r2SCAN meta-GGA gives Ca2ZnGa (Amm2) a n(Zn 3d) per atom summed over filled states of 10, a mean energy of the filled zinc 3d states measured from the Fermi level of -7.19 eV, a n(Ga 4s) per atom summed over filled states of 1.7, a mean energy of the filled gallium 4s states measured from the Fermi level of -5.88 eV, a n(Ga 4p) per atom summed over filled states of 3.4 and a mean energy of the filled gallium 4p states measured from the Fermi level of -1.48 eV. r²SCAN+rVV10 gives SbBrO2F6 (P2/c) a n(O 2p) per atom summed over filled states of 4.4, a barycentre of the filled part of the O 2p band referenced to the valence band edge Ev of -1.75 eV, a n(F 2p) per atom summed over filled states of 5.6 and a barycentre of the filled part of the F 2p band referenced to the valence band edge Ev of -1.75 eV. r²SCAN+rVV10 shifted to the HSE06 gap gives C4H6FO6Tb (C2/m) (remark: 4f levels left out) an absorption threshold for vertical transitions at α = 1 μm⁻¹ of 6.83 eV, a calculated absorption edge offset above Eg of 0.24 eV, an absorption threshold for vertical transitions at α = 10 μm⁻¹ of 7.32 eV, an optical absorption coefficient for vertical transitions at a wavelength of 589 nm of 0.00 per μm and an ideal solar cell efficiency for a 0.5 μm thick absorber with direct absorption only of 0.0 %. r2SCAN meta-GGA gives Mn6FeCo5 (Immm) a worst-axis ρ0λ of 19.9 ×10⁻¹⁶ Ω m² and a current spin polarization of 83 %. HSE06 hybrid DFT gives YCu3Te3 (Pnnm) a calculated VBM–CBM gap of 1.0 eV. In experiments on YCu3Te3 (trigonal, P-3), the band gap is 0.72 eV (thermal gap from conductivity). r2SCAN meta-GGA predicts that Ag4Au4In (I4/mmm) has an imaginary dielectric function ε2 (interband only) at 3 eV of 5.7 and an imaginary dielectric function ε2 (interband only) at 5 eV of 3.8. r2SCAN meta-GGA predicts that Fe7Rh (Im-3m) has a magnetic moment of 2.5 μB per atom. r²SCAN+rVV10 predicts that CoRuS2 (P-4m2) has a plasma energy ħω_p of 3.60 eV, an rms electron group velocity at EF of 5.04 ×10⁵ m/s, a product of electrical resistivity ρ and carrier mean free path λ of 19.4 ×10⁻¹⁶ Ω m², a smallest principal plasma frequency of 1.21 eV, a highest plasma frequency ωp in any direction of 4.32 eV and a resistivity × MFP along the best axis of 13.5 ×10⁻¹⁶ Ω m².